Computed values

SrNi3Sn2 [P6_3/mmc] by r2SCAN meta-GGA => width of the hyperbolic region 0.00 eV, average imaginary part of the interband relative permittivity (800–2500 nm) 19
RhAu5Zn8 [I-4] by r2SCAN meta-GGA => Bader volume averaged over Rh sites 18.9 Å3, Bader volume averaged over Au sites 21.8 Å3, Bader volume averaged over Zn sites 12.2 Å3
Sc2Co5InSi2 [P4/mbm] by r2SCAN meta-GGA => calculated VBM–CBM gap 0.00 eV
MgRuCuGa [Pmmm] by r2SCAN meta-GGA => volume per atom 13.8 Å³/atom